DFT results

Within r²SCAN, VPd5 (100) (Cmmm) (5.8 Å thin film) is found to have a specific surface energy of 1.85 J/m².
TaTiMn4Al2 (P4/mmm) was studied in GGA-PBEsol, where its magnetic moment per atom equals 0.62 μB/atom.
AlNbO4 (C2/c) was studied in MS2, where its direction-averaged hole mass m_h (harmonic mean) equals 1.120 m0.
Within HSE, VW2Si6 (001) (C222) (19.3 Å thin film) is found to have a computed energy band gap of 0.00 eV.
Co3Ni (10-10) (P63/mmc) (8.5 Å thin film) was studied in r²SCAN (remark: doubtful: it includes the strain energy of another functional's geometry), where its specific surface energy equals 2.41 J/m².
FeCo4Ni8 (C2/m) was studied in HSE, where its N(E) within ~0.4 eV of E_F equals 0.367 states/eV per atom, its spin polarisation near the Fermi level equals -42.99 % and its largest local spin magnetic moment μ_spin equals 3.332 μB.
Within HSE, ZrVNb6 (Amm2) is found to have a computed energy band gap of 0.00 eV.
Within GGA-PBEsol, a titanium substitutional on magnesium in rock-salt MgSe (site fraction 1/16) (remark: doubtful: the moment doesn't fit the electron count, so bands are partly filled on this k-mesh) is found to have a cell spin magnetic moment of 1.861 μB and a largest local spin magnetic moment μ_spin of 1.372 μB.
Within rMS-RPBEl, Ti4GaC2Se (11-20) (P-6m2) (7.8 Å thin film) is found to have a vacuum work function of 3.25 eV.
Within r²SCAN, Pd2Sn4Sb (0001) (R-3m) (9.5 Å thin film) is found to have a N(E) within ~0.2 eV of E_F of 0.464 states/eV per atom.
Within GGA-PBEsol, Zr6MnSn2 (P-62m) is found to have an incompressibility of 115 GPa.
Within HSE, Ta substituting for Nb in NbSi4C5 (P3m1) (1 in 7) (remark: doubtful: the cells may differ in a second way, such as a distortion that only some of them made, so their differences needn't come from the stated change) is found to have a ΔE_sub of -0.30 eV.